Computed values

* MoO2I2* + Zn* -> MoO2I* + ZnI* on Mo (110): harmonic transition-state theory on optB88-vdW//rev-vdW-DF2 (remark: the same calculation in rev-vdW-DF2 missed its lab check on barriers; a bond is so stretched that an adsorbate may be little more than its pieces; the barrier may be too low, as DFT didn't follow the whole path) log10 of the reverse rate constant in s⁻¹ at 300 °C, per site at unit coverages 2.4